Calculated properties

Formula & System & Method & Si-Cl distance at the transition state (a bond that the reaction forms) [Å] & O-Cl distance at the transition state (a bond that the reaction forms) [Å] & Cl-Cl distance at the transition state (a bond that the reaction breaks) [Å] & Si-O distance at the transition state (a bond that the reaction breaks) [Å] & Lower bound on the transition state's imaginary frequency [cm-1] \\
\hline
SiO2(0001) (α-quartz) bearing 9.7 F nm⁻² & etch step (*O)SiF3 + Cl2(g) → *OCl + SiClF3(g) (Cl2 breaking the last Si-O back bond; once the site has reacted with 1 HF), lateral cell area of 1.44 nm² & r2SCAN+rVV10 & 3.23 & 2.09 & 2.15 & 2.61 & 42 \\